Computed values

the gas-phase reaction ZrCp(OEt)3 → ZrCp(OEt)2 + OEt
functional: ωB97M-V//PBE0-D3(BJ)
remark: not checked against measurements
bond dissociation enthalpy, ΔH_298: 441.0 kJ mol⁻¹
reaction Gibbs energy, ΔrG, at T = 298 K and p = 1 bar: 383 kJ mol⁻¹
reaction Gibbs energy, ΔrG, at T = 500 K and p = 1 bar: 340 kJ mol⁻¹
reaction Gibbs energy, ΔrG, at T = 700 K and p = 1 bar: 298 kJ mol⁻¹

fully strained In0.5Ga0.5As epilayer on InP(001), mean line of the regular In atoms inside the InP in a stack
functional: HSE06 ΔSCF
remark: one small model of the interface; the alloy is an ordered stand-in; includes this model's interface dipole
In 3d core-level shift vs. InCl3 gas (solid BE from the In0.5Ga0.5As VBM, gas BE from the vacuum level): -9.35 eV

Ir_5 on bare wz-ZnO(10-10), lowest form found, unreacted with the surface
functional: rev-vdW-DF2
remark: the same calculation in r2SCAN+rVV10 missed its lab check; a larger cell may hold a lower, longer shape; rests on an intact structure that is metastable against reacting with the surface; the flat form isn't level
−E_form per atom of the adsorbed cluster, relative to isolated adatoms (positive = stable): 2.36 eV
binding energy of one atom to the rest of the adsorbed cluster, relative to an isolated adatom (positive if bound): 3.14 eV
ΔE per atom relative to bulk metal: 2.48 eV
average binding energy per atom of the supported cluster, free-atom reference (positive = bound): 5.23 eV
energy to split into supported clusters of 3 and 2 atoms: 3.61 eV

delta-molybdenum mononitride (P6_3mc)
functional: rev-vdW-DF2
maximum phonon frequency without LO-TO splitting: 641 cm^-1
zero-point vibrational energy: 0.067 eV/atom
molar vibrational entropy at 298 K (per mole of formula units): 36.2 J/(mol K)

the aqueous cleavage of the B-O bond of BF2-OSi(OH)3 (a cluster model of borosilicate glass) by acid hydrolysis with H3O⁺, 3 further explicit waters, etchant at 1 mol/L, associative path
functional: ωB97M-V/C-PCM//B3LYP-D4
remark: this method missed its lab check; rough, as its top isn't a saddle; a lower path may exist; probably too high, as the hydronium must stay beside the bond
activation free energy at 25 °C (largest rise from the reactants or any earlier minimum): 59.6 kJ mol⁻¹
decadic logarithm of the Eyring–Polanyi rate per bond in s⁻¹ at 25 °C with etchant at 1 mol dm⁻³: 2.3

bond cleavage in Ta(NH)F2* yielding TaNF2* + H* on ε-TaN(10-11) terminated by N atoms
functional: rev-vdW-DF2
remark: this method missed its lab check
activation energy from the adsorbed reactant: 0.86 eV

homonuclear pair of neutral lithium atoms in isolation, lowest electronic state found, classical scattering by the repulsive part of the potential, by centre-of-mass energy
functional: scalar-relativistic LDA
remark: not checked against measurements
MTCS at 100 eV: 0.597 Å²
MTCS at 300 eV: 0.210 Å²
MTCS at 1000 eV: 0.0489 Å²

amorphous InGaZnO4 of low density (5.24 g/cm³), Zn atom (bonded to 4 O; 3.06 Å from the defect) at an O vacancy (charge +2; the missing O was bonded to 2 In and 2 Zn; nearest metals Zn at 2.3 Å, In at 2.5 Å, Zn at 3.1 Å, Ga at 3.3 Å and In at 3.3 Å)
functional: DFT (r2SCAN)
remark: not checked against measurements; a learned potential made the glass; without the cell's charged background, about 0.2 eV higher per unit of positive charge; with the core hole its sign may differ
initial-state Zn 1s core-level binding energy shift relative to the Zn average in the defect-free film: 0.03 eV
initial-state zinc 1s core-electron binding energy minus that of the same atom without the defect: 0.38 eV

α-quartz SiO2 (P3221), interstitial Ag, charge 0, spin 1/2, about C2 symmetry, nucleus: Si with 4 O at 1.63 to 1.71 Å and 1 Ag at 2.46 Å, 2.46 Å from the atom with the most spin
functional: hybrid DFT (HSE06)
remark: this charge is never the stable one; the isotropic part lacks core polarization
eigenvalue of A(²⁹Si) closest to zero: -195 MHz
intermediate-magnitude principal value of the ²⁹Si hyperfine tensor: -199 MHz
largest-magnitude principal value of the ²⁹Si hyperfine tensor: -243 MHz

reactant complex of the gas-phase ligand exchange NiCp2 + Al(CH3)3 → Ni(CH3)Cp + Al(CH3)2Cp, triplet
functional: PBE0-D3(BJ)//ωB97X-D3(BJ)
remark: not checked against measurements
enthalpy at 298 K with respect to the infinitely separated reactants: -16.3 kJ mol⁻¹

NH2N adsorbed on Mo(321)
functional: rev-vdW-DF2
total net Bader charge summed over the adsorbate atoms: -0.83 e
ΔΦ (after minus before adsorption) at one adsorbate per 1.11 nm²: -0.45 eV
upper end of the adsorbate's harmonic vibrational spectrum: 3403 cm^-1

Ga2O3 (gallia) (C2/m), β-gallia-type structure, axes b < c < a, β = 104°, in uniaxial strain normal to (100), lateral lattice held
functional: DFT (r2SCAN)
remark: not checked against measurements; approximate; only a few wavevectors were tested
ideal strength (true stress, limited by elastic instability): 14.2 GPa
critical engineering tensile strain εc for the first lattice instability: 8.5 %

amorphous Al2O3 with 7.2 OH per nm², reaction O-[C5H15N2Si]* + MoO2Cl2 → O-MoO2Cl* + [C5H15N2Si]Cl at a full inhibitor layer of tris(dimethylamino)(methyl)silane (bound by SiMe(NMe2)3 + H* → SiC5H15N2* + C2H7N; 1.8 per nm²), less one molecule per cell,, 1.11 nm² cell
functional: HSE06-D3(BJ)//r2SCAN+rVV10
remark: not checked against measurements; an unconfirmed saddle; one patch of a glass that a learned potential made; the slab has a lower form
saddle-point energy relative to the isolated reactants: -0.43 eV
activation energy from the adsorbed state: 1.11 eV

C in place of one Si atom 3.0 Å below the Co/Si-terminated CoSi(100) surface, C relaxes off the site
functional: r2SCAN+rVV10 on rescaled rev-vdW-DF2 geometries
remark: the same calculation in rev-vdW-DF2 missed its lab check on pure metals; the slab may have a lower magnetic state; the clean slab may be magnetic
substitution energy of C for Si (C referenced to gas-phase CH4 minus 2 H2, Si to solid Si): 5.13 eV

gas-phase electron-impact dissociative ionization InFCl2 + e⁻ → F⁺ + InCl2 + 2e⁻
functional: ωB97M-V//ωB97X-D3(BJ)
remark: not checked against measurements
thermochemical threshold Eth(0 K): 21.92 eV

gaseous W(PF3), name: (trifluorophosphine)tungsten
functional: binary-encounter-Bethe (BEB) theory on Hartree-Fock orbitals with an ωB97M-V threshold
remark: not checked against measurements; its ionization threshold is unsure; Hartree-Fock's electronic state may differ from DFT's; a ground state's spin is unsure
total EI cross section (8 eV): 0.119 Å²
total EI cross section (10 eV): 0.676 Å²
total EI cross section (12 eV): 1.65 Å²
total EI cross section (15 eV): 2.94 Å²
total EI cross section (20 eV): 4.79 Å²
total EI cross section (30 eV): 7.83 Å²

oxo-transfer reaction PtCl2(CO) + N2O → PtOCl2(CO) + N2 in the gas phase
functional: transition-state theory with Eckart tunneling on CCSD(T)//ωB97X-D3(BJ)
remark: the same calculation in ωB97M-V missed its lab check on rates; needs a change of spin, so may be far slower; strong spin-orbit coupling is left out; its basis overbinds saddles with such heavy atoms, so the barrier is probably too low
log10(k∞/cm³ molecule⁻¹ s⁻¹) at 100 °C on the singlet surface: -25.2
log10(k∞/cm³ molecule⁻¹ s⁻¹) at 200 °C on the singlet surface: -22.6
log10(k∞/cm³ molecule⁻¹ s⁻¹) at 300 °C on the singlet surface: -20.8
log10(k∞/cm³ molecule⁻¹ s⁻¹) at 400 °C on the singlet surface: -19.6

1L-MoSe2/1L-WSe2/1L-MoSe2 (AbA BaB AbA), sites lettered from the bottom, anions in capitals, strained to a common lattice
functional: r2SCAN+rVV10
remark: not checked against measurements
Ev(Γ) vs. top-surface vacuum level: -5.201 eV
fraction of the VBM state localized on layer 1 from the bottom: 18 %
fraction of the VBM state localized on layer 2 from the bottom: 65 %
fraction of the VBM state localized on layer 3 from the bottom: 18 %
conduction band edge at K with respect to the vacuum level above the slab: -4.001 eV
contribution of layer 1 from the bottom to the conduction band minimum: 50 %

amorphous phase of Si2N2O, reaction Si-O + HF → Si-F + H-O of one molecule with one Si-O bond, at one 1.64 Å bond picked as typical, with the attacked Si bonded to 1 O and 3 N, and the leaving O to 2 Si at an angle of 114° to the bond
functional: r2SCAN on r2SCAN+rVV10 geometries
remark: barely checked against measurements; a learned potential made the glass; probably about 0.2 eV too low, to judge by coupled cluster on molecules; the attacked bond doesn't fully break
reaction barrier measured from the free molecule and the empty glass: 1.94 eV
Ea (from the molecule's lowest state next to the bond): 1.85 eV

an O vacancy near the interface of SiO2 on the polar faces of 4H-SiC, 0.9 Å into the amorphous SiO2 from interface 1, the Si face, (0001), of 4H-SiC against SiO2
functional: hybrid DFT (HSE06)
remark: one site in one model; a metastable level; this method missed its lab check
+2/+1 trap level above the valence band edge of 4H-SiC: 0.94 eV

2H-WS2 (P63/mmc), K on W's site, with the pure elements as reservoirs
functional: rev-vdW-DF2 with HSE06 band edges
remark: not converged with the cell's size; not checked against measurements
formation energy (EF = Eg/2): 6.36 eV
equilibrium charge state for a mid-gap Fermi level: -1 e

N2 adsorbed on Si-terminated C54-TiSi2(111)
functional: r2SCAN+rVV10//rev-vdW-DF2
remark: the same calculation in rev-vdW-DF2 missed its lab check on binding energies
ΔG_ads (harmonic approximation, 200 °C, 10 Pa): 0.77 eV
ΔG_ads (harmonic approximation, 300 °C, 10 Pa): 0.99 eV
ΔG_ads (harmonic approximation, 400 °C, 10 Pa): 1.21 eV

a free-standing (100) film of 6 cation layers cut from monoclinic (P21/c) Hf0.5Zr0.5O2, Hf and Zr in alternate planes, with 4 H2O taken up on each face per 27 Å² cell
functional: HSE06 on r2SCAN+rVV10 geometries
remark: this method missed its lab check; some molecules are loosely bound and turn easily; sensitive to the arrangement of H; the k-mesh can miss a band edge
IE from the bulk valence band edge (higher-E_vac face): 8.57 eV
bulk-referenced ionization potential on the side with the lower vacuum level: 8.49 eV

Ni3Si (trinickel silicide) (Pm-3m), Si-on-Ni antisite
functional: r2SCAN + defect scattering theory
remark: not checked against measurements; may not be converged with the cell's size
dilute-limit defect resistivity per at.%: 49.4 μΩ cm per at.%

interstitial H near the interface of amorphous SiO2 on amorphous InGaZnO4, 1.0 Å into the amorphous InGaZnO4 from interface 1, bonded to 1 O at charge +1, bonded to 2 Ga at charge -1
functional: DFT (r2SCAN)
remark: one site in one model; one charge is only metastable; the same calculation in HSE06 missed its lab check
defect level (+1/0) above EV of a-InGaZnO4: 4.64 eV
defect level (+1/-1) above EV of a-InGaZnO4: 2.74 eV

an extra O atom in amorphous Ta4N5, mean over cells
functional: r2SCAN on a learned potential's geometries
remark: a lower path may have been missed; a learned potential made the glass
mean hop length along the easiest endless path: 1.5 Å

AlH(acac) adsorbate on Ru(0001), acac: acetylacetonate
functional: rev-vdW-DF2
closest Al(ads)–Ru(surf) contact: 2.46 Å
closest O(ads)–Ru(surf) contact: 2.32 Å
closest H(ads)–Ru(surf) contact: 1.70 Å
maximum C-C bond length within the adsorbate: 1.50 Å
maximum Al-O bond length within the adsorbate: 1.87 Å
adsorbate C–O bond length: 1.30 Å

IrF6/Al(CH3)3/H2 thermal ALD of IrAl (dosed in that order) on Al/Ir-terminated IrAl(110), doses: 10 Pa for 2 s then 100 Pa for 10 s then 100 Pa for 10 s, with 5 s purges
functional: a mean-field microkinetic model on rev-vdW-DF2 (worse than guessing on published processes)
remark: this model missed its lab check; some by-products' volatility is assumed; saturation is unsure, as dense layers rebuild the surface; no growth of IrAl, with solid AlF3 favoured; that may be false, as this functional puts deposition too far uphill; not yet steady
net per-cycle Al growth at 200 °C: -0.071 atoms/nm²
net per-cycle Ir growth at 200 °C: 0.042 atoms/nm²

vacancy of P in free-standing monolayer phosphorene
functional: r2SCAN+rVV10
remark: depends on the cell's size; the carrier is lower when delocalised; such values missed their lab check
(+1/0) level relative to the valence band maximum: -0.43 eV
(+1/0) level's depth below the conduction band minimum: 1.46 eV
position of the +1/0 defect transition level relative to E_vac: -5.62 eV

the gas-phase dissociative electron attachment e⁻ + GaMe2(SiMe3) → GaMe(SiMe3) + CH3⁻
functional: r2SCAN-D4//ωB97X-D3(BJ)
remark: not checked against measurements
thermochemical threshold Eth(0 K): 2.99 eV

SF6 on the clean bixbyite Y2O3(111) surface, coverage 0.52 per nm², reacted: split into SF4 (on Y) and 2 × F (on Y), 2 S-F bonds opened
functional: HSE06-D3//r2SCAN+rVV10
remark: not checked against measurements; other products may be lower
reaction energy for chemisorption from the gas, with reaction at the surface (negative = exothermic): -1.21 eV

gaseous SiH3(OPh), name: (phenoxy)silane
functional: binary-encounter-Bethe (BEB) theory on Hartree-Fock orbitals with an ωB97M-V threshold
remark: not checked against measurements
kiz (Maxwellian, Te = 2 eV): 5.6e-16 m³/s
kiz (Maxwellian, Te = 3 eV): 3.9e-15 m³/s
kiz (Maxwellian, Te = 5 eV): 2.3e-14 m³/s
kiz (Maxwellian, Te = 10 eV): 1.2e-13 m³/s